Simulation summary

Calculations on Dy2FeGa8 [P4/mmm] with r2SCAN meta-GGA yield an electrons per atom (filled shells, Dy 5d) of 2.6, a band centre from the Fermi level (filled shells, Dy 5d) of -2.88 eV, an electrons per atom (filled shells, Fe 3d) of 6.9, a band centre from the Fermi level (filled shells, Fe 3d) of -2.32 eV, an electrons per atom (filled shells, Ga 4s) of 1.1 and a band centre from the Fermi level (filled shells, Ga 4s) of -6.39 eV.